{"compound": "Mg3FeO6", "space_group": "No. 148", "method": "r2SCAN+U", "magnetisation μ0M [T]": 0.45, "degree of spin polarisation at the Fermi energy [%]": -100}
{"compound": "Ag8InGa2", "space_group": "C2/m", "method": "r2SCAN", "V/N [Å³/atom]": 17}
{"compound": "RhPt2Cu", "space_group": "No. 65", "method": "r2SCAN", "4d-projected electron count per Rh site in the occupied bands": 8.3, "barycentre of the filled part of the Rh 4d band referenced to the Fermi energy [eV]": -2.76, "5d-projected electron count per Pt site in the occupied bands": 8.9, "barycentre of the filled part of the Pt 5d band referenced to the Fermi energy [eV]": -3.49, "3d-projected electron count per Cu site in the occupied bands": 9.8, "barycentre of the filled part of the Cu 3d band referenced to the Fermi energy [eV]": -2.09}
{"compound": "SrCa5Sb4", "space_group": "No. 12", "method": "r2SCAN+rVV10", "NN Ca–Sb separation [Å]": 3.03, "NN Sr–Sb separation [Å]": 3.32}